A neutral W vacancy (site 2 of 4) in W4MoS7Se3 (Cm) (30-atom cell) was studied in r2SCAN, where its largest local magnetic moment (spin contribution) equals 0.101 Bohr magnetons.
A (110) film of Ti3RhPt2 (about 8 Å thick ({110} on the underlying tetragonal axes), with Pd for the outermost Pt) was studied in HISS, where its near-Fermi-level density of states (DOS, window half-width ≈ 0.2 eV) equals 0.382 states/eV per atom, its degree of spin polarisation around EF equals 5.60 % and its largest local magnetic moment (spin contribution) equals 1.395 Bohr magnetons.
A neutral nickel vacancy (next to 8 Ni and 4 Pd) in tetragonal Ni6PdW (P4/mmm) (supercell of 32 atoms) was studied in r2SCAN, where its near-Fermi-level density of states (DOS, window half-width ≈ 0.4 eV) equals 0.971 states/eV per atom, its degree of spin polarisation around EF equals -10.80 % and its largest local magnetic moment (spin contribution) equals 0.976 Bohr magnetons.
rhombohedral Al4CdAs4Se (11-20) (R3m) (4.0 Å thick film) was studied in LDA, where its VBM depth below vacuum equals 5.88 eV.
Within r2SCAN+D3(BJ), rhombohedral ZrYP2 (10-10) (R-3m) (6.6 Å thick film) is found to have a near-Fermi-level density of states (DOS, window half-width ≈ 0.2 eV) of 0.626 states/eV per atom.
tetragonal WCaO4 (I41/a) was studied in N12-SX, where its theoretical largest Eg near the Fermi energy equals 5.890 eV and its theoretical E_LUMO − E_HOMO equals 5.890 eV.
orthorhombic Ni5PtPd2 (Cmmm) was studied in EAM (force field), where its V/N equals 12.3 Å³/atom.
Within r2SCAN, orthorhombic ordered Ba0.5Sr0.5Ge (010) (Pmc21) (6.3 Å thick film) is found to have a vacuum work function of 2.17 eV.
A chlorine dopant on a nitrogen site in rhombohedral Y2NO (R-3m) (1-in-7 replacement) was studied in HSE06, where its ΔE_sub equals 3.06 eV.
A sodium dopant on a magnesium site in rhombohedral MnSc3Mg2S8 (R-3m) (1-in-4 replacement) was studied in r2SCAN, where its unit-cell parameter a equals 7.522 Å, its lattice parameter c equals 18.26 Å, its average distance from the impurity site to the 4 nearest atoms equals 2.576 Å and its change in cell volume per atom equals 0.932 %.
A neutral phosphorus vacancy (next to 4 La and 2 Y) in tetragonal YLaP2 (P4/mmm) (32-atom supercell, referenced to the pure elements) was studied in r2SCAN, where its E_form equals 3.35 eV.
Within r2SCAN+SOC, neutral magnesium on the selenium site (6-fold site) in rhombohedral Y3MgBa3Se8 (R-3m) (supercell of 30 atoms) is found to have a near-Fermi-level density of states (DOS, window half-width ≈ 0.4 eV) of 0.313 states/eV per atom.
Within PBEsol, orthorhombic AgPdSr (Imma) is found to have a V/N of 21.0 Å³/atom.
orthorhombic KCN (001) (Pmmn) (5.3 Å thick film) was studied in HSE06, where its theoretical minimum direct energy gap equals 6.736 eV.
The neutral oxygen interstitial in orthorhombic IrTiP (Pnma) (supercell of 24 atoms) was studied in PBEsol, where its near-Fermi-level density of states (DOS, window half-width ≈ 0.4 eV) equals 0.389 states/eV per atom.
Within r2SCAN+SOC, a molybdenum dopant on a tantalum site (site 3 of 3) in rhombohedral NbTa3VC5 (R3m) (11.1% Mo-doped) is found to have a near-Fermi-level density of states (DOS, window half-width ≈ 0.4 eV) of 0.392 states/eV per atom.
tetragonal Cs3H2F (I4/mmm) was studied in SCAN0, where its theoretical largest Eg near the Fermi energy equals 4.466 eV and its theoretical E_LUMO − E_HOMO equals 4.466 eV.
Within PET-OMAD-S (machine-learned potential), monoclinic KGeH3 (P21/m) (remark: without LO-TO splitting) is found to have a top zone-centre optical mode of 1733 cm⁻¹.
A 2D form of tetragonal V3S2 (I4/mmm) (thickness 1 layer) was studied in MS-B86bl, where its vacuum work function equals 4.16 eV.
Within M05, a neutral P vacancy (site 3 of 5) in In7GaP5As3 (P3m1) (48-atom cell) (remark: doubtful) is found to have a theoretical largest Eg near the Fermi energy of 0.323 eV and a net spin magnetisation per cell of 1 Bohr magnetons.
Within PBEsol, orthorhombic Cu2GeSTe2 (100) (Imm2) (4.2 Å thick film) is found to have a VBM depth below vacuum of 4.71 eV.
cubic InPtSr (001) (P213) (7.0 Å thick film) was studied in r2SCAN+SOC, where its theoretical electronic band gap equals 0.00 eV.
Within r2SCAN-L, BaPt2P2 (I4/mmm) is found to have a near-Fermi-level density of states (DOS, window half-width ≈ 0.4 eV) of 0.434 states/eV per atom.
In the lab, GaN (P63mc) shows a work function of 4.1 eV. The (110) surface of rock-salt GaN (Fm-3m) (4.5 Å film) was studied in optB88-vdW (remark: doubtful), where its vacuum work function equals 4.89 eV.
tetragonal Ni3Rh4Ge (100) (I4/mmm) (5.7 Å thick film) was studied in PBEsol, where its vacuum work function equals 5.06 eV.
Within r2SCAN, cubic SnZnCu4 (F-43m) is found to have a near-Fermi-level density of states (DOS, window half-width ≈ 0.4 eV) of 0.245 states/eV per atom.
rhombohedral FeLa2MgSe3S3 (R3) was studied in PBEsol, where its net magnetization equals 0.17 μB/atom.
Within PBEsol, RhZn2Al6 (P-62m) (remark: without LO-TO splitting) is found to have a top zone-centre optical mode of 319 cm⁻¹.
FePd6Zn5 (C2/m) was studied in r2SCAN+rVV10, where its V/N equals 13.7 Å³/atom.
tetragonal Ga4CuPt3Ca2 (P-4m2) was studied in r2SCAN, where its near-Fermi-level density of states (DOS, window half-width ≈ 0.4 eV) equals 0.444 states/eV per atom.
The (010) surface of V5Ir (Cmmm) (12.5 Å film) was studied in LDA, where its near-Fermi-level density of states (DOS, window half-width ≈ 0.2 eV) equals 1.088 states/eV per atom.
Within r2SCAN+SOC, a bismuth dopant on an iridium site in A15 IrNb3 (1-in-8 replacement) is found to have a near-Fermi-level density of states (DOS, window half-width ≈ 0.4 eV) of 0.759 states/eV per atom.